Computed values

YCo2P2 in I4/mmm, -2.4% biaxial strain in (100), no Poisson relaxation; revTPSS; net magnetization: 0.27 μB/atom
InNiBi in F-43m, keeping the InNiSb lattice; DFT (r2SCAN); net magnetization: 0.00 μB/atom
Fe3PbGe2 in P-6m2, keeping the Fe3Sn2Pb lattice; DFT (PBEsol); net magnetization: 1.13 μB/atom
Gd2MnFe2 in Immm, pressurized to 7.5 GPa; LDA+U; net magnetization: 2.71 μB/atom
YTiCu in P4/nmm, keeping the YScCu lattice; r2SCAN+D3(BJ); net magnetization: 0.13 μB/atom
ScRhFeCd in F-43m; DFT (r2SCAN); net magnetization: 0.60 μB/atom
Mn2Fe2PdCo in P2/m; optPBE-vdW; net magnetization: 2.24 μB/atom
K2HfRuO6 in Fm-3m; TM (remark: doubtful: the cells may be in different spin or electronic states, so their differences needn't come from the stated change); net magnetization: 0.12 μB/atom
FeN4 in P-1, -3% biaxial strain in the (001) plane; DFT (LDA); net magnetization: 0.03 μB/atom
MoTlOCl4 in C2; hybrid DFT (HSE06); net magnetization: 0.14 μB/atom
Heusler Co2MnGa, biaxial ε∥ = +2%, (111) plane; hybrid DFT (HSE06); net magnetization: 1.89 μB/atom [observed: unstrained Co2MnGa (cubic Heusler, Fm-3m): saturation moment per atom 1.01 μB]
FeCuC5N6O in I4mm, +2.4% biaxial strain in the (001) plane; hybrid DFT (HSE06); net magnetization: 0.07 μB/atom
VIr2Ga in Fm-3m; r2SCAN+SOC; net magnetization: 0.49 μB/atom
TiNb2Co6Ga3 in Immm; DFT (PBEsol); net magnetization: 0.42 μB/atom
ScNiCoIn in F-43m, keeping the ScIrCoIn lattice; DFT (PBEsol); net magnetization: 0.23 μB/atom
SrCr2C2 in I4/mmm; DFT (r2SCAN); net magnetization: 0.79 μB/atom
TbMnCoSi2 in I-4m2; DFT (PBEsol); net magnetization: 1.47 μB/atom
Mg2MnI6 in C2/m; rVV10; net magnetization: 0.56 μB/atom
CsVI3 in P63/mmc; SCAN+rVV10 (remark: not the ground state); net magnetization: 0.60 μB/atom
MnPt8 in I4/mmm; MS-PBEl; net magnetization: 0.53 μB/atom
FePtNi10 in C2/m; HISS; net magnetization: 1.04 μB/atom
Ni3AuSn2 in P6/mmm, on the lattice of Ni3InSn2; DFT (LDA); net magnetization: 0.00 μB/atom
VSeCl in C2/m, on the lattice of VSCl; rVV10; net magnetization: 0.12 μB/atom
RbFeF6 in R-3m, on the lattice of RbRuF6; DFT (r2SCAN); net magnetization: 0.38 μB/atom
Mn2RhB2 in Cmmm, strained +1.5% in shear between [010] and [001]; r2SCAN-L; net magnetization: 1.22 μB/atom
CoO in P42/mmc; DFT (PBEsol); net magnetization: 0.24 μB/atom
W3Fe in Cmmm; PBEsol+SOC; net magnetization: 0.50 μB/atom
NbAgCo3Ni in R3m, +0.75% biaxial strain in the (0001) plane; DFT (PBEsol); net magnetization: 0.38 μB/atom
Mn2C in I4/mcm; DFT (r2SCAN); net magnetization: 1.68 μB/atom
LiRuF6 in P312; vdW-DF-C09; net magnetization: 0.38 μB/atom
YMoO4 in C2/c; DFT (LDA); net magnetization: 0.15 μB/atom
ScFe in Pm-3m; DFT (r2SCAN); net magnetization: 0.74 μB/atom